Calculations on ordered Ta0.75Nb0.25S2 (space group R3m) with LDA (remark: doubtful: it includes the strain energy of another functional's geometry) yield an energy of mixing from TaS2 and NbS2 in the R3m structure of -0.367 meV/atom.